Calculated properties

* the reaction HCOOH* → COOH* + H* on Rh(111) precovered with 1.9 (EtCp) per nm², 1.57 nm² cell: rev-vdW-DF2 (remark: this method missed its lab check on clean surfaces' barriers; the clean surface's cell may differ in width; the clean surface's value is doubtful) ETS(covered) − ETS(clean), both relative to the gas phase 0.09 eV
* bare θ-TaN(0001), ending in Ta, ordered monolayer of the phosphonic acid C6H7O3P (R-PO(OH)2 → RPO3H* + ½ H2, R = phenyl), 3.84 molecules per nm², 2 per cell: r2SCAN+rVV10 on rev-vdW-DF2 geometries (remark: this kind of calculation missed its lab check; such changes were mostly too negative; not every molecule is bonded to the surface; a ring has leant over, and binds through its carbons; a proton has passed between the heads, so the equation gives their average form) change in work function after coating (Δφ) -0.38 eV
* palladium (111) surface, bare before adsorption, with 7.6 × 10¹⁴ Br atoms/cm² adsorbed, 0.79 nm² surface cell: r2SCAN+rVV10 (remark: a rebuilt layer, which a real surface needn't reach; from a provisional projection; its electronic state is in doubt; r2SCAN+rVV10's magnetism here may be an artefact) mean Pd–Pd back-bond ICOHP before modification (intact bonds, lifted surface Pd bonded to 4 added Br) -0.96 eV, mean ICOHP of unbroken backbonds to Pd after surface modification (lifted surface Pd bound to 4 of the added Br atoms) -0.13 eV
* H/Ge(001)-(2×1), H-covered everywhere but the reaction site, reaction Si2Cl6(g) → SiCl3* + SiCl3* (dissociative adsorption) at the two atoms of one dimer (bare Ge and bare Ge), 2.56 nm² surface cell: HSE06-D3(BJ)//r2SCAN+rVV10 with a ωB97M-V cluster correction (remark: r2SCAN+rVV10 missed its lab check on barriers; a higher saddle may lie on the way; a lower path may exist; other bonds change too) activation energy referenced to an intermediate 2.14 eV, energy of the transition state above the separated reactants 0.28 eV, reverse barrier 3.01 eV
* short-circuited oxide capacitor of tetragonal BaTiO₃ (001) (P4mm) on SrRuO₃(001) and under SrVO₃(001), both electrodes with SrO termination, 17 cation planes thick, ending in TiO2, cubic perovskite SrRuO3 and cubic perovskite SrVO3 strained to fit the film, abrupt single-domain model, polarized away from the top interface: r2SCAN+rVV10 (remark: not checked against measurements; sensitive to spin; a band edge is near the Fermi level in r2SCAN+rVV10, so carriers may spill into the film) normal component of the electric field within the film (negative if directed against the polarisation) -1.1 MV/cm
* rock-salt PbSe (space group Fm-3m), interstitial Ag: DD-RSH-CAM nearest-neighbor Ag-Se distance (charge state +1) 2.70 Å
* α-cristobalite SiO2(101) with 4.9 single silanols per nm², Si atom (in C6H18ClGaSbSi2; bonded to 3 C and Sb; one of 2 alike) of the adsorbed product of the step O-GaCl2* + Sb(SiMe3)3 → O-GaCl(Sb(SiMe3)2)* + SiMe3Cl (earlier: GaCl3 monomer binds at O-H and loses Cl as HCl), coverage 0.61 per nm²: PBEsol ΔSCF on r2SCAN+rVV10 geometries (remark: not checked against measurements; the product may have lower forms; less sure, as electrons probably drifted into a level that the hole pulls down) core-level Si 2p3/2 binding-energy shift (relative to Si bonded to 3 C and Sb in gaseous Sb(SiMe3)3) 0.16 eV
* insertion reaction ReCl₅ + SiH₂ → Re(SiH₂Cl)Cl₄ in the gas phase: PW6B95-D3(BJ)//ωB97X-D3(BJ) (remark: the same calculation in ωB97M-V missed its lab check on transition metals' reaction enthalpies; strong spin-orbit coupling is left out; the bond is only partly broken in the product) enthalpy change of the reaction at 298 K -290.6 kJ/mol
* the gas-phase dissociative ionization e⁻ + BMe2(CH2Ph) → BMe2 + CH2Ph⁺ + 2 e⁻: PBE0-D3(BJ)//ωB97X-D3(BJ) (remark: not checked against measurements) thermochemical reaction threshold ΔE(0 K) 11.02 eV
* Si-I, substitutional I atom, charge state +2, 1 unpaired electron, free-carrier scattering neglected, defect concentration 1 × 10²⁰ cm⁻³: PBEsol (partly with r2SCAN force constants) + T-matrix and Boltzmann transport (remark: the same calculation in r2SCAN missed its lab check on dopants that give free carriers; leaves out scattering by the defect's spin or reorientation; from a small supercell, whose images affect the defect strongly) kL (T = 300 K, boundary scattering length 20 nm) 10.8 W/(m·K), kL (T = 300 K, boundary scattering length 100 nm) 18.1 W/(m·K), kL (T = 300 K, boundary scattering length 1000 nm) 24.9 W/(m·K)
* Cp abstraction from adsorbed AlCpCl2, giving adsorbed AlCl₂ and adsorbed Cp, on Al/Rh-terminated RhAl(110): harmonic transition-state theory on optB88-vdW//rev-vdW-DF2 (remark: the same calculation in rev-vdW-DF2 missed its lab check on barriers; an adsorbate's ring lies on the surface, and has nearly left its metal) log10 of the rate constant of the forward reaction in s⁻¹ at 200 °C 10.8, log10 of the rate constant of the forward reaction in s⁻¹ at 300 °C 11.2, log10 of the rate constant of the forward reaction in s⁻¹ at 400 °C 11.5
* amorphous InGaO_x (In/Ga = 2/1), metal with a share of the trapped electrons at interstitial H (charge -1; with two electrons trapped on metals): HSE06 ΔSCF on r2SCAN geometries (remark: not checked against measurements; a learned potential made the glass; most sites may ionize in a larger cell; some sites aren't minima in HSE06; most sites include a lasting rearrangement of the glass; most sites are probably less stable than at charge +1) 1σ width of the Ga 2p core-level shift (CLS) distribution for the 10 sites where that species is Ga 0.23 eV
* beta-Si3N4 (space group P63/m), C on Si's site next to C on Si's site, in its lowest form at each charge: DD-r2SCAN (remark: not checked against measurements) relaxation volume in charge state -2 with the Fermi level at the valence band maximum -7.6 Å3, defect relaxation volume in charge state -2 at EF = E_CBM -12.1 Å3, change in formation energy per unit tensile biaxial strain in the (001) plane for charge state -2 with the Fermi level at the valence band maximum 374 meV/%, dE_f/dε for uniaxial stress ∥ [100] (ε > 0 in tension, q = -2, EF = E_VBM, min. over orientations) 40 meV/%, maximum strain derivative of the defect formation energy over orientations, uniaxial tension along [100], charge state -2, Fermi level at the VBM 234 meV/%
* an Al vacancy near the interface of SiO2 on the polar faces of Al0.25Ga0.75N, 3.1 Å into the Al0.25Ga0.75N from interface 1, the metal face, (0001), of Al0.25Ga0.75N against SiO2, at a site bonded to 4 N: HISS (remark: one site in one model; includes a wider rearrangement of the stack; not converged with the cell's size; the same calculation in HSE06 missed its lab check) defect transition level (-2/-3) above EV of Al₀.₂₅Ga₀.₇₅N 2.58 eV
* C (space group Fd-3m), W on C's site, net spin 0 μB at charge -2 and 1 μB at charge -3: DD-r2SCAN (remark: an unsure charge correction; such values missed their lab check) E_rel (q = -2, from the q = -3 geometry) 0.35 eV, electron–phonon coupling strength (Huang–Rhys factor) in charge state -2, from the geometry of charge state -3 10, effective vibrational energy ħΩ of the charge -2 state along the -2/-3 configuration coordinate 35 meV, E_rel (q = -3, from the q = -2 geometry) 0.52 eV, electron–phonon coupling strength (Huang–Rhys factor) in charge state -3, from the geometry of charge state -2 16, effective vibrational energy ħΩ of the charge -3 state along the -2/-3 configuration coordinate 32 meV
* gaseous O2, name: oxygen: binary-encounter-Bethe (BEB) theory on G0W0 levels//ωB97X-D3(BJ) (remark: not checked against measurements) electron-impact ionization rate constant (Maxwellian EEDF, Te = 2 eV) 1.4e-17 m³/s, electron-impact ionization rate constant (Maxwellian EEDF, Te = 3 eV) 1.7e-16 m³/s, electron-impact ionization rate constant (Maxwellian EEDF, Te = 5 eV) 1.7e-15 m³/s, electron-impact ionization rate constant (Maxwellian EEDF, Te = 10 eV) 1.2e-14 m³/s
* zircon-type ZrSiO₄, La-H pair (La_Zr–Hᵢ), charge -1, spin 1/2, about C1 symmetry, nucleus: O with 1 Si at 1.61 Å and 2 Zr at 2.18 to 2.21 Å, 2.21 Å from the atom with the most spin: PBEsol on HSE06 geometries (remark: this charge is never the stable one) isotropic part of the ¹⁷O hyperfine tensor 5.81 MHz, ¹⁷O dipolar hyperfine coupling T (A∥ = a_iso + 2T) -1.06 MHz, oxygen-17 quadrupole coupling constant (QCC) -2.41 MHz, integrated spin magnetization in the atom's Voronoi volume 0.035 electrons
* reaction MoH2(cyclo[CCHCHCHCH])(Cp)* → MoH2(Cp)* + cyclo[CCHCHCHCH]* on Mo/Si-terminated tetragonal MoSi2(110): RPBE//rev-vdW-DF2 (remark: an adsorbate's ring lies on the surface, and has nearly left its metal) intrinsic activation energy of the surface step, from the adsorbed reactant 1.54 eV
* dissociation of adsorbed MoO₂I into adsorbed MoOI and O on Mo(111): harmonic transition-state theory on rev-vdW-DF2 (remark: this method missed its lab check on barriers; a pose with a barely broken bond is lower) log10 of the rate constant of the forward reaction in s⁻¹ at 200 °C 6.2, log10 of the rate constant of the forward reaction in s⁻¹ at 300 °C 7.4, log10 of the rate constant of the forward reaction in s⁻¹ at 400 °C 8.3
* amorphous InZnO_x (In/Zn = 1/2), Zn atom (with a share of the trapped electrons; neighbours O at 1.95, 2.01 and 2.07 Å; nearest metal Zn at 2.53 Å; 1.65 Å from the defect) at an O vacancy (charge 0; the missing O was bonded to 1 In and 3 Zn; nearest metals Zn at 1.5 Å, Zn at 1.7 Å, Zn at 1.8 Å, In at 2.8 Å and In at 2.9 Å): r²SCAN (remark: such values missed their lab check; a learned potential made the glass) C_Q(⁶⁷Zn) 10.0 MHz, quadrupole asymmetry parameter η 0.53
* θ-Al2O3 (space group C2/m), N on O's site next to a vacancy of Al, charge 0, spin 1, on the Al site with 4 O at a mean 1.77 Å and the O site with 3 Al at a mean 1.83 Å, about Cs symmetry, nucleus: O with 1 N at 1.27 Å and 2 Al at 1.94 to 1.95 Å, 1.27 Å from the atom with the most spin: DD-PBE0 on HSE06 geometries isotropic part of the ¹⁷O hyperfine tensor -30.1 MHz, ¹⁷O dipolar hyperfine coupling T (A∥ = a_iso + 2T) 16.1 MHz, oxygen-17 quadrupole coupling constant (QCC) -8.68 MHz, integrated spin magnetization in the atom's Voronoi volume 0.334 electrons
* amorphous In-Ga-Zn oxide (In:Ga:Zn = 4:1:1), O atom (bonded to 2 In and 1 Ga; 3.84 Å from the defect) at an O vacancy with one H 3.6 Å away (charge -1; as H on metal; the missing O was bonded to 2 In, 1 Ga and 1 Zn; the metals nearest to the vacant site are Zn at 1.8 Å, In at 1.8 Å, Zn at 2.5 Å, In at 2.7 Å and In at 3.5 Å): HSE06 on r2SCAN geometries (remark: such values missed their lab check; a learned potential made the glass; it may ionize in a larger cell; metals trap two of the electrons, and in HSE06 such forms are almost never as stable as charge +1) electric quadrupole coupling constant C_Q of the O-17 nucleus 5.09 MHz
* gold adatom on tungsten (100): r2SCAN+rVV10 (remark: this method missed its lab check on metal adatoms; the program warned about an electronic state; the slab's magnetism may be an artefact) adatom adsorption energy E_ads (gas-phase atom as zero, negative if bound) -4.653 eV
* the reaction Al(dmap)* → Al* + dmap* on Al/Cu-terminated η2-CuAl(001) (axes b < c < a), dmap: 1-dimethylamino-2-propoxide: r2SCAN+rVV10//rev-vdW-DF2 (remark: the same calculation in rev-vdW-DF2 missed its lab check; DFT didn't follow the whole path) intrinsic activation energy of the surface step, from the adsorbed reactant 1.66 eV
* wurtzite GaN (space group P6₃mc, no. 186), Al-Ca pair (Al_Ga–Ca_Ga), charge -1, atom: Al with 4 N at 1.83 to 1.91 Å, part of the defect: HSE06 ΔSCF on r2SCAN geometries (remark: such values missed their lab check, which had only other elements) Al 2p binding energy minus that of aluminum substituting for gallium in charge state 0 -0.59 eV
* LiF(100), ligand transfer F* + Si(CH3)4 → CH3* + SiF(CH3)3, which hands CH3 to a top Li atom (originally bonded to 5 F), 1.18 nm² cell: HSE06-D3(BJ)//r2SCAN+rVV10 (remark: r2SCAN+rVV10 missed its lab check on barriers; a lower path may exist; includes a rearrangement after desorption) overall activation energy with desorption included, taken as the largest climb from any state to a later one 2.94 eV
* AlI₃* → AlI₂* + I* on the Al-terminated Al₃Ti(110) surface with 3.6 N(CH₃)₂/nm² preadsorbed, surface cell area 1.4 nm²: RPBE//rev-vdW-DF2 (remark: the barrier may be too high, as the path starts above the reactants' lowest state; the saddle has no imaginary mode on a rigid slab; the layer rearranges into a higher form than its reference, and a lower one may exist) apparent activation energy relative to the gas-phase reactant 1.73 eV, ETS(covered) − ETS(clean), both relative to the gas phase 3.08 eV
* bixbyite Sc₂O₃, vacancy-H pair (V_Sc–Hᵢ), charge 0, C1 symmetry, local vibrational mode: the 2nd highest of 4, a bend or wag of H across its bond to O: r²SCAN kinetic energy distribution (KED) fraction for the H atom in the defect 0.94, mode kinetic energy fraction on O at 0.98 Å from the defect's H 0.04, angle between ⟨110⟩ and the displacement of the defect H atom 4 deg
* decomposition of adsorbed Ir(CH₂CHCH₂)₂ to adsorbed Ir(CH₂CHCH₂) and adsorbed CH₂CHCH₂ on the Ir(100) surface: harmonic transition-state theory on optB88-vdW//rev-vdW-DF2 (remark: the same calculation in rev-vdW-DF2 missed its lab check on barriers; close to its periodic image, so may depend on the cell's size; an earlier saddle may be higher) log10 of the rate constant of the forward reaction in s⁻¹ at 200 °C 9.5, log10 of the rate constant of the forward reaction in s⁻¹ at 300 °C 10.0, log10 of the rate constant of the forward reaction in s⁻¹ at 400 °C 10.3, log10 of the reverse rate constant in s⁻¹ at 300 °C, per site at unit coverages 8.1
* amorphous GaZnO_x (Ga/Zn = 5/1), O atom (bonded to 2 Ga and 2 Zn; 3.99 Å from the defect) at interstitial H (charge +1; as a hydroxyl; nearest metals Ga at 2.4 Å, Ga at 2.5 Å, Ga at 2.9 Å, Ga at 3.0 Å and Ga at 3.0 Å): LAK on r2SCAN geometries (remark: such values missed their lab check; a learned potential made the glass; the sign means little, as η is near 1) electric quadrupole coupling constant C_Q of the O-17 nucleus -1.70 MHz
* hafnium zirconium oxide (HfZrO₄) (space group Pc, no. 7), La-Ti pair (La_Zr–Ti_Hf), polar orthorhombic phase, Hf and Zr in alternate (001) planes, charge 0, spin 1/2, about C1 symmetry, nucleus: Zr with 7 O at 2.03 to 2.29 Å, 2.17 Å from the atom with the most spin: DD-PBE0 on HSE06 geometries (remark: a lower, rearranged state exists; the isotropic part is numerically unsure by about 3 MHz; the isotropic part lacks core polarization) isotropic component of the ⁹¹Zr hyperfine tensor 12.3 MHz
* amorphous Ga₂O₃ (a-Ga₂O₃), O atom (bonded to 3 Ga; 2.73 Å from the defect) at an O vacancy with one H 2.1 Å away (charge -1; as H on metal; the missing O was bonded to 3 Ga; the metals nearest to the vacant site are Ga at 1.4 Å, Ga at 1.6 Å, Ga at 2.2 Å, Ga at 3.2 Å and Ga at 3.6 Å): r²SCAN (remark: such values missed their lab check; a learned potential made the glass; metals trap two of the electrons) electric quadrupole coupling constant C_Q of the O-17 nucleus 5.86 MHz, quadrupole asymmetry parameter η 0.37